crystal; symmetry; system; functional; remark; result
WIr3O8; Immm; -; OFR2; -; calculated VBM–CBM gap 0.00 eV
ordered In0.2Ga0.8P0.8Sb0.2; Imm2; (100) slab, 6.0 Å slab; WC; -; calculated E_g^dir 0.734 eV
Pd2SeS; P42; -; DFT-r2SCAN; -; formation energy -0.42 eV/atom
ordered Ga0.5Al0.5P0.75Sb0.25; P3m1; -; SOGGA; -; "C33 155.5 GPa; C44 30.97 GPa; Poisson's ratio (Hill) 0.297; Vickers hardness (empirical model) 5.354 GPa"
AgCrY2C; P4/mmm; -; rev-vdW-DF2; -; "N(E) within ~0.4 eV of E_F 0.599 states/eV per atom; spin polarization near the Fermi level -16.86 %; maximum atom-resolved spin moment 2.401 μB"
Li2TeCl6; P-31m; -; HSE12; -; "calculated width of the largest electronic gap close to E_F 3.703 eV; calculated ε(lowest unoccupied) − ε(highest occupied) 3.703 eV"
Pd7ZrAs2; I4/mmm; (100) slab, 4.0 Å slab; DFT-PBEsol; doubtful; N(E) within ~0.2 eV of E_F 0.504 states/eV per atom
GaIn3PdSr; Cm; -; PET-OMat-S (machine-learned potential); -; formation energy -0.47 eV/atom
Al12NbZr3; P4mm; -; DFT-PBEsol; -; N(E) within ~0.4 eV of E_F 0.300 states/eV per atom
Sn6Co4Ca; -; slab model of the (001) surface, ca. 9 Å thick, in the ordered crystal's own setting, outermost Sn sites occupied by Ge; HSE12s; -; calculated VBM–CBM gap 0.00 eV
Ni3Pt4CoSi8; Pm; gold-for-platinum substitution (AuPt) (site 1 of 4), 1-in-8 replacement; r²SCAN-L; doubtful: it includes the strain energy of another functional's geometry; substitutional energy 1.90 eV
In2CdSeTe3; P1; neutral indium-on-selenium antisite (InSe), calculated in a cell of 35 atoms; optB88-vdW; -; "calculated width of the largest electronic gap close to E_F 0.281 eV; calculated ε(lowest unoccupied) − ε(highest occupied) 0.000 eV"